| formula | symmetry | functional | average distance from the Ge site to its 12 nearest neighbors [Å] |
|---|---|---|---|
| Ag₂Au₆GeSb | C2 | PBEsol | 2.913 |